With r²SCAN, we obtain for CaO (Pm-3m) a density of 3.81 g/cm³ and an energy above competing phases of 477 meV/atom. When CaO (Fm-3m) is measured, the density is 3.3 g/cm³ (298 K).
With r²SCAN, we obtain for a (100) slab of Sr₂ZnO₃ (C2/c) a surface energy of 0.9 J/m2.
Calculations on NiFeS4 (P21/c) with r²SCAN yield a formation energy of -0.5 eV/atom.
Calculations on Li₃MgGa₂ (C2/m) with r²SCAN yield a formation energy of -0.2 eV/atom.
With r²SCAN, we obtain for Mg₄GeN₄ (P1̄) a net magnetic moment of 0.0 μB/atom.
With r2SCAN+rVV10, we obtain for lithium hexafluorogermanate (P321) a formation energy of -3.0 eV/atom.
Calculations on NaTl5Pb5 (Cm) with r²SCAN yield a formation energy of -0.1 eV/atom.
Calculations on Y2Be2GeO7 (P-421m) with Boltzmann equation in r2SCAN yield a share of the lattice thermal conductivity that is tunnelling between modes at 300 K by the Boltzmann equation in r2SCAN of 10.04 %, a ratio of the best direction's lattice thermal conductivity to the worst's at 300 K by the Boltzmann equation in r2SCAN of 1.16, a lattice thermal conductivity in its worst direction at 300 K by the Boltzmann equation in r2SCAN of 4.97 W/(m K), a mean width of the phonons, as a share of their frequency, at 300 K by the Boltzmann equation in r2SCAN of 2.10 % and a mean lattice thermal conductivity in r2SCAN at 300 K of 5.24 W/(m K).